unsaturated Si bond with three Si back-bonds near the SiO2/Si0.75Ge0.25(001) interface, Si0.75Ge0.25 being strained to Si, 0.8 Å into the Si0.75Ge0.25 from interface 2, total charge +1, reaction: Si-F → bare Si + F in a nearby bond / r2SCAN + transition-state theory with a kT/h prefactor (remark: one path at one site in one model; the products have a lower arrangement; not checked against measurements) / log₁₀(kr / s⁻¹) at 125 °C: 5.2 / log₁₀(kr / s⁻¹) at 400 °C: 8.6